Computed values

## H₂MgNa (No. 123)
r2SCAN results
energy of formation: -0.06 eV per atom